{"compound": "Na2Ni(SeO4)2·2H2O", "space_group": "P-1", "method": "r2SCAN+U", "rms displacement along one axis at 298 K (Na) [Å]": 0.143, "rms displacement along one axis at 298 K (Ni) [Å]": 0.090, "rms displacement along one axis at 298 K (H) [Å]": 0.162, "rms displacement along one axis at 298 K (Se) [Å]": 0.087, "rms displacement along one axis at 298 K (O) [Å]": 0.114}
{"compound": "BaGeS2", "space_group": "P21/c", "system": "electrons", "method": "HSE06+SOC", "Seebeck coefficient at 900 K (doping 1e+18 per cm³) [μV/K]": -707, "Seebeck coefficient at 900 K (doping 1e+19 per cm³) [μV/K]": -509, "Seebeck coefficient at 900 K (doping 1e+20 per cm³) [μV/K]": -315, "Seebeck coefficient at 900 K (doping 1e+21 per cm³) [μV/K]": -141}
{"compound": "Nd2Cu2Cd", "space_group": "Cmmm", "method": "r2SCAN", "mean phonon frequency (Nd) [cm-1]": 83, "mean phonon frequency (Cu) [cm-1]": 129, "mean phonon frequency (Cd) [cm-1]": 77}
{"compound": "Ga4Sb3As", "space_group": "P-43m", "method": "r2SCAN+rVV10", "vibrational free energy (50 K) [meV/atom]": 28, "vibrational free energy (100 K) [meV/atom]": 23, "vibrational free energy (200 K) [meV/atom]": 1, "vibrational free energy (298 K) [meV/atom]": -31, "vibrational free energy (600 K) [meV/atom]": -175, "vibrational free energy (1000 K) [meV/atom]": -425}
{"compound": "Ca2(Se2O5)(SeO3)", "space_group": "P-1", "system": "conduction-band electrons", "method": "r2SCAN+SOC", "Seebeck coefficient at 600 K (doping 1e+18 per cm³) [μV/K]": -712, "Seebeck coefficient at 600 K (doping 1e+19 per cm³) [μV/K]": -513, "Seebeck coefficient at 600 K (doping 1e+20 per cm³) [μV/K]": -315, "Seebeck coefficient at 600 K (doping 1e+21 per cm³) [μV/K]": -114}
{"compound": "MnO(SeO4)", "space_group": "C2/c", "method": "r2SCAN+U", "vibrational free energy (50 K) [meV/atom]": 79, "vibrational free energy (100 K) [meV/atom]": 77, "vibrational free energy (200 K) [meV/atom]": 70, "vibrational free energy (298 K) [meV/atom]": 56, "vibrational free energy (600 K) [meV/atom]": -19, "vibrational free energy (1000 K) [meV/atom]": -174}
{"compound": "BaSn2VF8", "space_group": "P-1", "method": "r2SCAN+U", "mean phonon frequency (Ba) [cm-1]": 91, "mean phonon frequency (Sn) [cm-1]": 128, "mean phonon frequency (V) [cm-1]": 247, "mean phonon frequency (F) [cm-1]": 248}
{"compound": "Sr3Sc2MoO9", "space_group": "C2/m", "method": "r2SCAN", "formation energy [eV per atom]": -3.2}